We ran PBEsol on a neutral Mo vacancy (site 4 of 4) in TaMo4CN4 (space group P3m1) (40-atom cell) and found that its DOS near E<sub>F</sub> (about ±0.4 eV) is 0.429 states/eV per atom.
When the point defect N<sub>O</sub> (next to 1 Ir and 1 W) in monoclinic IrWO<sub>5</sub> (space group Pm, no. 6) (1 in 20) is calculated with r2SCAN+SOC, the DOS near E<sub>F</sub> (about ±0.4 eV) is 0.253 states/eV per atom.
We ran r2SCAN on a neutral Rh vacancy (14-fold site) in Ti3Rh4Au (space group R-3m) (32-atom cell) and found that its DOS near E<sub>F</sub> (about ±0.4 eV) is 0.605 states/eV per atom.
When a neutral Ca-on-Pt antisite (site 1 of 3) in Ca2Pt4Al3Si (space group P-4m2) (30-atom cell) is calculated with HSE06, the DOS near E<sub>F</sub> (about ±0.4 eV) is 0.374 states/eV per atom.
When the point defect Br<sub>S</sub> in rhombohedral Y<sub>4</sub>SeS<sub>2</sub> (space group R-3m, no. 166) (1 in 8) is calculated with r2SCAN, the DOS near E<sub>F</sub> (about ±0.4 eV) is 0.564 states/eV per atom.
We ran HISS on monoclinic CrFe<sub>5</sub>Ni<sub>6</sub> (space group C2/m, no. 12) (remark: doubtful: the cells may be in different spin or electronic states, so their differences needn't come from the stated change) and found that its DOS near E<sub>F</sub> (about ±0.4 eV) is 0.305 states/eV per atom, its near-E<sub>F</sub> spin polarization is -34.78 % and its maximum local spin moment is 3.378 μ_B.
We ran PBEsol on Ti7Cr6 (space group R-3m) and found that its DOS near E<sub>F</sub> (about ±0.4 eV) is 1.183 states/eV per atom, its G<sub>Hill</sub> is 42.92 GPa, its VRH Young's modulus is 118.9 GPa, its elastic stiffness constant C<sub>11</sub> is 252.3 GPa, its elastic stiffness constant C<sub>12</sub> is 164.2 GPa and its elastic stiffness constant C<sub>13</sub> is 120.5 GPa.
When orthorhombic ordered BaLa<sub>3</sub>Te<sub>1.5</sub>S<sub>2.5</sub> (space group Imm2, no. 44) is calculated with r2SCAN, the DOS near E<sub>F</sub> (about ±0.4 eV) is 0.491 states/eV per atom.
We ran r2SCAN-L on tetragonal Zr<sub>5</sub>Te<sub>4</sub> (space group I4/m, no. 87) and found that its DOS near E<sub>F</sub> (about ±0.4 eV) is 0.679 states/eV per atom.
When cubic MoMn<sub>2</sub>Co (space group Fm-3m, no. 225) is calculated with r2SCAN (remark: doubtful), the DOS near E<sub>F</sub> (about ±0.4 eV) is 0.524 states/eV per atom, the near-E<sub>F</sub> spin polarization is 19.50 % and the maximum local spin moment is 2.845 μ_B.
We ran r2SCAN+SOC on Pt substituting for Pd (site 2 of 3) in Zr3Pd4 (space group R-3) (1 in 16) and found that its DOS near E<sub>F</sub> (about ±0.4 eV) is 0.695 states/eV per atom.
We ran LDA on the point defect Si<sub>Ge</sub> (site 7 of 9) in orthorhombic Sn<sub>5</sub>Ge<sub>9</sub> (space group Imm2, no. 44) (1 in 18) and found that its DOS near E<sub>F</sub> (about ±0.4 eV) is 0.091 states/eV per atom.
When hexagonal HfCu<sub>2</sub> (space group P6/mmm, no. 191) is calculated with r2SCAN+SOC, the DOS near E<sub>F</sub> (about ±0.4 eV) is 0.512 states/eV per atom.
When the point defect La<sub>Ta</sub> in Ta<sub>2</sub>GaC MAX phase (space group P6<sub>3</sub>/mmc, no. 194) (1 in 16) is calculated with PBEsol, the DOS near E<sub>F</sub> (about ±0.4 eV) is 0.370 states/eV per atom.
We ran r2SCAN on the neutral point defect Va<sub>Ru</sub> in cubic Ta<sub>2</sub>CrRu (space group Fm-3m, no. 225) (32-atom cell) and found that its DOS near E<sub>F</sub> (about ±0.4 eV) is 0.497 states/eV per atom.
When the neutral point defect Sn<sub>Se</sub> (site 3 of 4) in monoclinic TiSn<sub>2</sub>TaSe<sub>8</sub> (space group C2/m, no. 12) (24-atom cell) is calculated with r2SCAN+SOC, the DOS near E<sub>F</sub> (about ±0.4 eV) is 0.376 states/eV per atom.
We ran r2SCAN on the point defect Ge<sub>Ga</sub> in tetragonal Hf<sub>2</sub>Cu<sub>2</sub>Ga (space group P4/mbm, no. 127) (1 in 6) and found that its DOS near E<sub>F</sub> (about ±0.4 eV) is 0.505 states/eV per atom.
When hexagonal Hf<sub>3</sub>Zr<sub>3</sub>In (space group P6<sub>3</sub>/m, no. 176) is calculated with r2SCAN+rVV10, the DOS near E<sub>F</sub> (about ±0.4 eV) is 0.927 states/eV per atom.
We ran HSEsol on the point defect Ta<sub>Sc</sub> in tetragonal ScAg<sub>2</sub>Sb (space group P4/mmm, no. 123) (1 in 8) and found that its DOS near E<sub>F</sub> (about ±0.4 eV) is 0.255 states/eV per atom.
We ran PBEsol on the neutral point defect B<sub>Ni</sub> in tetragonal Cr<sub>2</sub>NiB<sub>2</sub> (space group P4/mbm, no. 127) (40-atom cell) and found that its DOS near E<sub>F</sub> (about ±0.4 eV) is 0.718 states/eV per atom.
We ran HSE06 on the point defect Ga<sub>Sn</sub> in trigonal CaIrSn (space group P31m, no. 157) (1 in 9) and found that its DOS near E<sub>F</sub> (about ±0.4 eV) is 0.350 states/eV per atom.
We ran HSE06 on the neutral point defect Ru<sub>Li</sub> in monoclinic LiCa<sub>2</sub>RuO<sub>6</sub> (space group P2<sub>1</sub>/c, no. 14) (40-atom cell) and found that its DOS near E<sub>F</sub> (about ±0.4 eV) is 0.008 states/eV per atom, its M<sub>tot</sub> per cell is 11 μ_B and its maximum local spin moment is 1.756 μ_B.
When the point defect Si<sub>C</sub> (next to 3 Nb and 3 Ta) in rhombohedral Hf<sub>2</sub>Ta<sub>3</sub>Nb<sub>2</sub>C<sub>7</sub> (space group R-3m, no. 166) (4.76% Si) is calculated with PBEsol, the DOS near E<sub>F</sub> (about ±0.4 eV) is 0.313 states/eV per atom.
When the point defect Mn<sub>Ni</sub> (site 3 of 4) in triclinic Ni<sub>5</sub>Sb<sub>2</sub> (space group P-1, no. 2) (1 in 20) is calculated with r2SCAN, the DOS near E<sub>F</sub> (about ±0.4 eV) is 0.699 states/eV per atom, the near-E<sub>F</sub> spin polarization is -4.59 %, the M<sub>tot</sub> per cell is 4.604 μ_B and the maximum local spin moment is 3.814 μ_B.
When Sc substituting for Ti in Ti2Co3Ni (space group R-3m) (1 in 8) is calculated with r2SCAN (remark: doubtful: the cells may be in different spin or electronic states, so their differences needn't come from the stated change), the DOS near E<sub>F</sub> (about ±0.4 eV) is 0.918 states/eV per atom.
We ran AM05 on cubic TiMn<sub>2</sub>Sb (space group Fm-3m, no. 225) (remark: doubtful) and found that its DOS near E<sub>F</sub> (about ±0.4 eV) is 0.941 states/eV per atom, its near-E<sub>F</sub> spin polarization is -33.61 % and its maximum local spin moment is 2.762 μ_B.
When the neutral point defect Va<sub>Al</sub> (next to 8 Ag and 4 Al) in tetragonal Ag<sub>2</sub>Al<sub>5</sub> (space group I4/mmm, no. 139) (35-atom cell) is calculated with PBEsol (remark: doubtful), the DOS near E<sub>F</sub> (about ±0.4 eV) is 0.330 states/eV per atom.
When the neutral point defect Ag<sub>i</sub> in hexagonal Au<sub>6</sub>AgSn (space group P-6m2, no. 187) (24-atom cell) is calculated with HSE06, the DOS near E<sub>F</sub> (about ±0.4 eV) is 0.223 states/eV per atom.
When the point defect Ca<sub>Sr</sub> (next to 4 In and 3 Sn) in monoclinic Sr<sub>2</sub>InSn (space group P2<sub>1</sub>/m, no. 11) (1 in 16) is calculated with r2SCAN+D3(BJ)-ATM, the DOS near E<sub>F</sub> (about ±0.4 eV) is 0.483 states/eV per atom.
We ran HISS on a neutral Ni vacancy (site 2 of 2) in Pd2Ni3GeSi3 (space group Amm2) (36-atom cell) and found that its DOS near E<sub>F</sub> (about ±0.4 eV) is 0.247 states/eV per atom.
We ran LDA on the neutral point defect Va<sub>Si</sub> in hexagonal CaZnSi (space group P6<sub>3</sub>/mmc, no. 194) (24-atom cell) and found that its DOS near E<sub>F</sub> (about ±0.4 eV) is 0.347 states/eV per atom.
We ran HSE06 on monoclinic Sr<sub>2</sub>ScZrO<sub>6</sub> (space group P2<sub>1</sub>/c, no. 14) and found that its DOS near E<sub>F</sub> (about ±0.4 eV) is 0.685 states/eV per atom.